Simulation summary

orthorhombic Ga₅In₃P₂Sb₆ (Pmm2, No. 25), substitutional arsenic impurity at the phosphorus site (next to 2 Ga and 2 In), 1 in every 4 substituted by HSE12+SOC => theoretical widest gap near the Fermi level 0.386 eV, theoretical gap between filled and empty levels 0.386 eV
tetragonal Zn₂CdMgSe₄ (I-42m, No. 121), substitutional copper impurity at the magnesium site, 1 in every 5 substituted by DD-r²SCANH => theoretical widest gap near the Fermi level 1.645 eV, theoretical gap between filled and empty levels 0.788 eV, net spin moment of the cell 1 μB, largest spin moment on one atom 0.425 μB
triclinic Ga₃InPAs₃ (P1, No. 1) by HSE06 hybrid DFT => theoretical widest gap near the Fermi level 1.025 eV, theoretical gap between filled and empty levels 1.025 eV
MgAg2SiSe4 (I-42m) by PBE0 => theoretical widest gap near the Fermi level 2.475 eV, theoretical gap between filled and empty levels 2.475 eV